First-principles data

Compound; Space group; System; Method; Remark; Result
Al3Zr intermetallic; No. 139; off-center F_Al, Al 4c site, D0_23 structure; RPBE + defect scattering theory; not checked against measurements; residual resistivity in the dilute limit (averaged over directions) 38.8 μΩ cm per at.%
cobalt silicide CoSi2; No. 225; Co vacancy; RPBE + defect scattering theory; not checked against measurements; residual resistivity in the dilute limit 11.5 μΩ cm per at.%
titanium silicide TiSi2; No. 63; Ge substituting for Si, 4c Si position, closest atom Si at 2.51 Å; PBEsol + defect scattering theory; not checked against measurements; residual resistivity in the dilute limit (averaged over directions) 0.535 μΩ cm per at.%
Cu; No. 225; Mg at a substitutional site; LAK + defect scattering theory; -; residual resistivity in the dilute limit 0.600 μΩ cm per at.%
Ir; No. 225; Mo at a substitutional site; LAK + defect scattering theory; spin-orbit coupling would change it; residual resistivity in the dilute limit 2.01 μΩ cm per at.%
CuAl2 intermetallic; No. 140; Rh substituting for Cu; LAK + defect scattering theory; not checked against measurements; residual resistivity in the dilute limit (averaged over directions) 3.70 μΩ cm per at.%